compound & space group & system & theory & remark & result & lab value \\
\hline
orthorhombic Ta3W2C5 (010) surface & Immm & 4.4 Å film & DFT (r2SCAN) & - & mean nearest-neighbour distance 2.147 angstrom; height difference between the highest and lowest nuclei in the film 2.550 angstrom; shortest interatomic distance d_min 2.109 angstrom & - \\
rhombohedral BaSr3O3 & R3m & - & DFT (r2SCAN) & - & V/N 27.8 Å^3/atom & - \\
tetragonal Ti2Ge (101) surface & I4/mcm & 15.6 Å film & SCAN+rVV10 & - & average DOS within approximately ±0.2 eV of the Fermi level 0.656 states/eV per atom & - \\
tetragonal ZrTi2TaGe2 & P4mm & - & DFT (r2SCAN) & - & unit-cell parameter a 3.722 angstrom; c 7.391 angstrom & - \\
EuCrO4 & I41/amd & (100) surface, 10.9 Å film & DFT-PBEsol & - & E_surf 0.39 J/m^2 & - \\
tetragonal Gd2CuO4 (100) surface & I4/mmm & 7.7 Å film & hybrid DFT (HSE06) & - & magnetic moment 1.97 μB/atom & - \\
rhombohedral Ni2PbPtO6 & R3 & neutral nickel-site vacancy (site 2 of 2), 40-atom cell, from the pure elements & DFT (r2SCAN) & - & defect formation energy 2.78 eV & - \\
tetragonal HfNb2Si2 (100) surface & P4/mbm & 3.4 Å film & HISS+SOC & - & calculated band gap 0.00 eV & - \\
hexagonal Zr6RhAl2 & P-62m & - & DFT (r2SCAN) & - & average DOS within approximately ±0.4 eV of the Fermi level 0.959 states/eV per atom & - \\
tetragonal RuNbO4 (110) surface & I41md & 9.6 Å film & HISS & doubtful: it includes the strain energy of another functional's geometry & E_surf 1.38 J/m^2 & - \\
orthorhombic Na2AuCoO4 & Amm2 & - & MACE-MPA-0 (machine-learned potential) & not the ground state & bulk modulus 42 GPa & - \\
tetragonal Mg5Au4Ge & P4/mmm & neutral magnesium-site vacancy (site 2 of 3), 40-atom cell, from the pure elements & DFT (r2SCAN) & - & defect formation energy 1.66 eV & - \\
monoclinic ordered Mg0.5Zn0.5S & Cm & - & DFT (r2SCAN) & - & average electron effective mass 0.24 m₀ & - \\
SrWO4 & C2/c & Ag substituting for W, 1 in 4 & hybrid DFT (HSE06) & doubtful: two programs disagree under PBEsol & energy of substitution 14.90 eV & - \\
monoclinic CaOCl & C2/m & - & MACE-MPA-0+D3(BJ) (machine-learned potential) & without LO-TO splitting & maximum zone-center phonon frequency (no LO-TO splitting) 939 1/cm & - \\
tetragonal Sc5MnCu4 (110) surface & P4/mmm & 6.7 Å film & DFT-PBEsol & - & calculated band gap 0.00 eV & - \\
rhombohedral Au6In5Bi & R32 & - & HSEsol & - & average DOS within approximately ±0.4 eV of the Fermi level 0.304 states/eV per atom & - \\
Hf3ZrPt4Al2Bi2 & C2 & - & DFT (r2SCAN) & - & harmonic average of the effective mass of holes over crystal directions 0.508 m₀; enthalpy of mixing ΔH_mix from the I-42d end members Zr2Pt2AlBi and Hf2Pt2AlBi -0.169 meV atom⁻¹ & - \\
orthorhombic LaFeSi2 (100) surface & Cmcm & 6.2 Å film & hybrid DFT (HSE06) & - & magnetic moment 0.70 μB/atom & - \\
orthorhombic Sc3Ni3LiZn2Al3 & Imm2 & - & optB88-vdW & - & average DOS within approximately ±0.4 eV of the Fermi level 0.526 states/eV per atom & - \\
CoTeBr & C2/m & sheet, 1 layer & optPBE-vdW & doubtful: it includes the strain energy of another functional's geometry & formation enthalpy -0.32 eV/atom & - \\
triclinic In3Ga3P2As4 & P1 & neutral arsenic-site vacancy (site 4 of 4), 24-atom cell, from the pure elements & r2SCAN+D4+SOC & doubtful: it includes the strain energy of another functional's geometry & defect formation energy 2.81 eV & - \\
orthorhombic ordered Hg0.25Zn0.75S & Amm2 & - & PET-MAD-S 1.6+D3(BJ) (machine-learned potential) & - & VRH shear modulus G 23.53 GPa; Hill-averaged Young's modulus 63.66 GPa; VRH Poisson's ratio 0.352; vL (polycrystal) 4.437 km/s; shear sound speed (polycrystalline) 2.118 km/s; θD^el 258.0 K & - \\
α-MoB2 & - & - & DFT (LDA) & - & average DOS within approximately ±0.4 eV of the Fermi level 0.491 states/eV per atom & - \\
Fr2MgH4 & I4/mmm & neutral Mg vacancy, 63-atom cell & PBE0 & doubtful: a hybrid seldom loses a moment, so this one has probably kept a false state from its start & calculated widest DOS gap near the Fermi level EF 3.499 eV; net spin magnetization integrated over the cell 0.000 μ_B; maximum local spin moment 0.143 μ_B & - \\
monoclinic ordered Sn0.5Ge0.5Se & P21/c & 2D slab, 2 layers & HISS & - & electron affinity (EA) 3.35 eV & - \\
tetragonal Ge3Si2C (100) surface & I-4m2 & 7.4 Å film, hydrogen-capped & DFT (r2SCAN) & - & electron affinity (EA) 3.58 eV & - \\
monoclinic Ca2Pd6Sb (110) surface & C2/m & 9.7 Å film & DFT (LDA) & - & vacuum work function 3.16 eV & - \\
Hg2Zn2S3Se & Cm & Bi substituting for Se, 1 in 4 & DFT (r2SCAN) & - & energy of substitution 2.60 eV & - \\
tetragonal ordered Sc0.75In0.25N & I4/mmm & substitutional tin impurity at the indium site, 1 in 4 & DFT-PBEsol & doubtful & energy of substitution 0.32 eV & - \\
orthorhombic Mg3V2O8 & Cmce & substitutional arsenic impurity at the magnesium site (site 1 of 2), 1 in 6 & DFT-PBEsol & - & calculated widest DOS gap near the Fermi level EF 2.198 eV; calculated energy separation between the highest filled and lowest empty states 0.000 eV & undoped Mg3V2O8 (Cmce): optical gap 3.85 eV (fundamental absorption boundary, optical absorption) \\
rhombohedral Pt2PdSi4 & R-3m & neutral native silicon interstitial, 28-atom cell & DFT (r2SCAN) & - & largest displacement of a host atom 2.000 angstrom & - \\